Computed values

dissociation of adsorbed C2H4 into 2 adsorbed CH2 on Cu(111); r2SCAN+rVV10//rev-vdW-DF2 (remark: the same calculation in rev-vdW-DF2 missed its lab check; the saddle has no imaginary mode on a rigid slab); activation barrier relative to the adsorbed reactant: 1.65 eV; transition-state energy relative to the gas-phase reactant: 0.99 eV
*Si(CH3)2(OC(CH3)(CHC(CH3)(O))) → *acac + *Si(CH3)2 step on ruthenium (0001), acac: acetylacetonate; optB88-vdW//rev-vdW-DF2 (remark: the same calculation in rev-vdW-DF2 missed its lab check); activation barrier relative to the adsorbed reactant: 0.47 eV
loss of one H atom from adsorbed CH3CH2CH2CH3 to the Co/Si-terminated CoSi(100) surface, leaving CH3CH2CH2CH2* and H*; RPBE//rev-vdW-DF2 (remark: the barrier may be too low, as DFT didn't follow the whole path; the reactant is unbound in this method, so this means little); activation barrier relative to the adsorbed reactant: 0.90 eV
the reaction HCHO* → HCO* + H* on Ir(111) precovered with 1.9 (MeCp) per nm², 1.61 nm² cell; optB88-vdW//rev-vdW-DF2 (remark: the same calculation in rev-vdW-DF2 missed its lab check on clean surfaces' barriers; the saddle is mainly another motion than the bond's breaking); activation barrier relative to the adsorbed reactant: 0.19 eV; reverse activation barrier from the separately adsorbed products: 0.71 eV
the reaction CH3CHCH* → CH2CHCH* + H* on Ni/Si-terminated NiSi(111); optB88-vdW//rev-vdW-DF2 (remark: the same calculation in rev-vdW-DF2 missed its lab check); activation barrier relative to the adsorbed reactant: 1.60 eV
the reaction N2* → 2 N* on Mo(110) precovered with 10.7 F per nm², 1.12 nm² cell; optB88-vdW//rev-vdW-DF2 (remark: the same calculation in rev-vdW-DF2 missed its lab check on clean surfaces' barriers; the layer rearranges into a higher form than its reference, and a lower one may exist; the layer has a lower arrangement that the search missed); activation barrier relative to the adsorbed reactant: 0.77 eV; reverse activation barrier from the separately adsorbed products: 2.77 eV
SiF2N(CH3)2_ad → SiFN(CH3)2_ad + F_ad on PtSi (011) (Si-terminated, axes b < a < c); r2SCAN+rVV10//rev-vdW-DF2 (remark: the same calculation in rev-vdW-DF2 missed its lab check); activation barrier relative to the adsorbed reactant: 1.04 eV
dissociation of adsorbed BHCl into adsorbed BCl and H on Rh(211); RPBE//rev-vdW-DF2; activation barrier relative to the adsorbed reactant: 0.01 eV
the reaction C2H4* → 2 CH2* on Si-terminated NbSi2(10-12); optB88-vdW//rev-vdW-DF2 (remark: the same calculation in rev-vdW-DF2 missed its lab check); activation barrier relative to the adsorbed reactant: 1.01 eV; transition-state energy relative to the gas-phase reactant: -0.10 eV
C2H2* → CHC* + H* on the Si-terminated tetragonal MoSi2(112) surface; optB88-vdW//rev-vdW-DF2 (remark: the same calculation in rev-vdW-DF2 missed its lab check); activation barrier relative to the adsorbed reactant: 0.99 eV; transition-state energy relative to the gas-phase reactant: -1.25 eV
elementary step SiCl2CH2CHCH2* + * → SiClCH2CHCH2* + Cl* on CoSi2(111) with Si termination; RPBE//rev-vdW-DF2; activation barrier relative to the adsorbed reactant: 0.44 eV
the reaction Ta(CH3O)3N* → Ta(CH3O)2N* + CH3O* on N-terminated ε-TaN(10-11); rev-vdW-DF2 (remark: this method missed its lab check); activation barrier relative to the adsorbed reactant: 0.45 eV
reaction C2H4* → 2 CH2* on Al-terminated θ-CuAl2(001); RPBE//rev-vdW-DF2 (remark: the surface itself rearranges); activation barrier relative to the adsorbed reactant: 1.80 eV; transition-state energy relative to the gas-phase reactant: 1.12 eV
the reaction CH3F* → CH3* + F* on Al/Ni-terminated NiAl(110); r2SCAN+rVV10//rev-vdW-DF2 (remark: the same calculation in rev-vdW-DF2 missed its lab check); activation barrier relative to the adsorbed reactant: 0.74 eV; transition-state energy relative to the gas-phase reactant: 0.44 eV
reaction H2* → 2 H* on Al-terminated RuAl(100) precovered with 7.4 Al per nm², A = 1.07 nm²; r2SCAN+rVV10//rev-vdW-DF2 (remark: the same calculation in rev-vdW-DF2 missed its lab check on clean surfaces' barriers; a stray imaginary mode, so a lower structure may lie near); activation barrier relative to the adsorbed reactant: 0.79 eV
dissociation of adsorbed BHCl2 into adsorbed BHCl and Cl on Co(0001); r2SCAN+rVV10//rev-vdW-DF2 (remark: the same calculation in rev-vdW-DF2 missed its lab check); activation barrier relative to the adsorbed reactant: 0.10 eV; transition-state energy relative to the gas-phase reactant: -1.79 eV